DFT results

We ran r²SCAN, from the optical spectrum on In7Pt2Y (#139) and found that its plasma frequency of the conduction electrons is 5.27 eV. When PtNiRa2 (#164) is calculated with r2SCAN meta-GGA, the computed band gap Eg is 0.00 eV.